DFT results

Task: estimate the r2SCAN on r2SCAN+rVV10 geometries result for a Br atom (bonded to 3 W of the surface; one of 2 alike) of reacted Br2 (split into 2 × Br (on W)) on clean (110) surface of tungsten (surface concentration Γ = 0.88 nm⁻²) (remark: other products may be lower).
Answer: atoms-in-molecules (AIM) charge on Br in the ground state -0.54 e, Bader charge of Br with the core hole (hole charge included) -0.07 e and Bader electron gain ΔN of the adsorbate in response to core ionization (overestimates the transferred charge) 0.55

Q: What does r2SCAN on r2SCAN+rVV10 geometries give for a Br atom (bonded to Al of the surface) of reacted HBr (split into Br (on Al) and H (on O)) on bare a-Al₂O₃ (surface concentration Γ = 0.90 nm⁻²) (remark: one small patch, and a learned potential made the glass; other products may be lower)?
A: The atoms-in-molecules (AIM) charge on Br in the ground state is -0.80 e, the Bader charge of Br with the core hole (hole charge included) is 0.06 e and the Bader electron gain ΔN of the adsorbate in response to core ionization (overestimates the transferred charge) is 0.14.

Task: estimate the DFT (r2SCAN) result for Br trapped at a vacancy of Ni in Ni3Al (Pm-3m) (Br next to 8 Ni and 4 Al) (remark: run without spin, though r2SCAN would give the crystal moments).
Answer: net Bader charge of bromine -0.67 e and Br Bader volume 16.6 Å³

Q: What does DFT (r2SCAN) give for Br bound to the Ru vacancy in intermetallic Ru₂Al₃ (I4/mmm, No. 139) (Br with 4 Ru and 5 Al neighbors, one Al leaving its site to form the antisite Al_Ru)?
A: The net Bader charge of bromine is -0.58 e and the Br Bader volume is 16.6 Å³.